Simulation summary

Ag2AuInSn (space group Fmm2, No. 42) by r²SCAN (remark: doubtful: the cell and its end members may not have kept one structure) -> mixing energy relative to AuAg2In2 and AuAg2Sn2 in the I4mm structure 26.38 meV/atom